Ba2Ag2SeTeH2 in P4mm by SCAN => m_h* (harmonic average over directions) 0.696 m_e
Ag2KPTe4 in I-42m by r²SCAN (remark: doubtful: the gap is so narrow that the bands may be inverted) => m_h* (harmonic average over directions) 0.474 m_e
Zn2Cd2SeS2Te in Cm by r²SCAN => m_h* (harmonic average over directions) 0.310 m_e, highest Γ-point phonon frequency of the simulation cell 281.3 cm^-1, enthalpy of mixing ΔH_mix from the Cm end members Zn4SeS2Te and Cd4SeS2Te 3.422 meV/atom
AlCuSiSe4 in I-4 by GGA-PBEsol (remark: doubtful) => m_h* (harmonic average over directions) 0.424 m_e